Computed values

[TiO(C2H3NO2)(OH)2]2- (solvent: water), distorted square pyramidal, singlet, ligand bound by 1 O on N and 1 carbonyl O; ligand, in any protonation state: acetohydroxamate / B3LYP-D4/C-PCM with no outer waters / O-H bond length of the most positive H: 0.967 Å / zero-point energy: 217.3 kJ/mol / coordination number of Ti: 5
amorphous oxide of In and Ga in the atomic ratio 2:1, O atom (bonded to 1 In and 2 Ga; 3.12 Å from the defect) at an O vacancy (charge 0; the missing O was bonded to 4 In; nearest metals In at 1.8 Å, In at 2.1 Å, In at 2.3 Å, In at 2.7 Å and Ga at 3.7 Å) / HSE06 on r2SCAN geometries (remark: such values missed their lab check; a learned potential made the glass) / quadrupole coupling C_Q of ¹⁷O: 5.88 MHz
amorphous 4:2:3 indium-gallium-zinc oxide, In atom (with a share of the trapped electrons; neighbours O at 2.18, 2.19, 2.20 and 2.30 Å; nearest metal In at 3.03 Å; 1.41 Å from the defect) at an O vacancy with one H 3.4 Å away (charge -1; as H on metal; the missing O was bonded to 1 In, 1 Ga and 2 Zn; the metals nearest to the vacant site are In at 1.4 Å, In at 2.1 Å, In at 2.1 Å, Zn at 3.0 Å and Ga at 3.4 Å) / HSE06 on r2SCAN geometries (remark: such values missed their lab check, which had only other elements; a learned potential made the glass; metals trap two of the electrons, and in HSE06 such forms are almost never as stable as charge +1; the sign means little, as η is near 1) / quadrupole coupling C_Q of ¹¹⁵In: -131 MHz / field-gradient asymmetry η: 0.88
aqueous-phase reaction of H3PO4, aided by H3O⁺, with the silicon nitride model compound Si(OH)3-N(SiH3)2 to break the Si–N bond, explicit solvation by 3 extra waters, 1 molar etchant in preassociated form, associative channel / ωB97M-V/SMD//B3LYP-D4 (remark: this method missed its lab check) / electronic energy of the first transition state relative to the separated reactants (Si-O forms): -22.3 kJ/mol
H-Si(111) surface with each top Si atom singly terminated, etch step (*Si)GeF3 → *SiF + GeF2(g) (GeF2 leaving), cell area 1.15 nm² / r2SCAN+rVV10 (remark: so low a frequency is only rough) / lower bound on the transition state's imaginary frequency: 197 cm-1
clean monoclinic HfO2(001) surface, surface O atom (bonded to Hf, and to Al of the adsorbate; 0.7 Å above the adsorbate-free surface's top heavy atom) beside reacted AlCl3 (split into AlCl2 (on Hf and O) and Cl (on Hf)), adsorbate coverage of 0.95 per nm² / PBEsol ΔSCF on r2SCAN+rVV10 geometries (remark: its lab check passed, but had no case like this; the surface is metastable, as it has a lower form; other products may be lower) / core-level O 1s binding energy (from the vacuum level of the adsorbate-free surface, calibrated to one measured line): 535.51 eV / core-level O 1s binding-energy shift (relative to the substrate's own line): -0.67 eV
atomic F adsorbed on Si-terminated TaSi2(10-12) precovered with 19.6 F per nm², 1.53 nm² cell / rev-vdW-DF2 (remark: the surface itself rearranges; the layer rearranges into a lower form than its reference; the layer has a lower arrangement that the search missed; may include a further rebuilding of the surface) / shortest bond from adsorbate F to surface Si: 1.60 Å
bare TiN(100), reaction CoCp(CO)2 → Co(C5H5)(CO)* + CO* (dissociative adsorption), 1.16 nm² cell / r2SCAN+rVV10 (remark: its electronic state is in doubt) / zero-point correction to the activation barrier (from the adsorbed state): -0.03 eV / zero-point correction to the adsorption energy before reaction: -0.02 eV